First-principles data

Formula & Symmetry & Case & Method & Remark & Result \\
\hline
Cd2SSe & P3m1 & +2.25% shear strain between [11-20] and [1-100] & Stillinger-Weber (force field) & - & energy relative to the unstrained structure 1.506 meV/atom; shear stress 0.817 GPa \\
CuInSn$_{6}$ & R$\bar{3}$ & uniaxial [1$\bar{1}$00] strain of -3.6%, laterally clamped & r2SCAN & doubtful & energy relative to the unstrained structure 8.242 meV/atom \\